r2SCAN+rVV10 run on cubic HgRbTeTl (space group F-43m) finished: volume = 35 Å³ per atom